Computed values

Q: What does SCAN give for TiNb3W2Al2 (I4mm) (remark: doubtful: it includes the strain energy of another functional's geometry)?
A: The E_mix (ref. Ti2WAl and Nb2WAl, both P4/mmm) is -19.44 meV per atom.

Task: estimate the optB88-vdW result for TiNbWAl (I4/mmm) (remark: doubtful: it includes the strain energy of another functional's geometry).
Answer: E_mix (ref. Ti2WAl and Nb2WAl, both P4/mmm) -23.92 meV per atom